Calculated properties

crystal  system  functional  remark  apparent activation energy relative to the gas-phase reactant [eV]
reaction Ru(Me-amd)2(CO)2* → Ru(Me-amd)(CO)2* + Me-amd* on Ru(0001) precovered with 12.6 Si per nm²  1.59 nm² cell, Me-amd: N,N'-dimethylacetamidinate  r²SCAN+rVV10//rev-vdW-DF2  the same calculation in rev-vdW-DF2 missed its lab check on clean surfaces' barriers; the layer has a lower arrangement that the search missed; the surface itself rearranges; the search may have missed a lower arrangement of the layer; the path may rise further; only an estimate, as no saddle converged  -1.00
the reaction (CH3)3CNH2* → CH3C(CH2)(CH3)NH2* + H* on Rh(111) precovered with 1.9 (EtCp) per nm²  1.57 nm² cell  r²SCAN+rVV10//rev-vdW-DF2  the same calculation in rev-vdW-DF2 missed its lab check on clean surfaces' barriers; any barrier to entering the layer is left out; the slab's lower magnetic state isn't used  -0.54
reaction MoO2(acac)2* → MoO2(CH3C(O)CC(CH3)O)(acac)* + H* on Mo(110) precovered with 24.0 B per nm²  1.75 nm² cell, acac: acetylacetonate  RPBE//rev-vdW-DF2  the barrier may be too high, as the path starts above the reactants' lowest state; the search may have missed a lower arrangement of the layer  0.82